Computed values

crystal  symmetry  theory  remark  ΔEf [eV atom⁻¹]
Cu5SnSi  #123  vdW-DF  -  0.11
Sr2ZnBiAs  #36  AM05  doubtful: it includes the strain energy of another functional's geometry  -0.79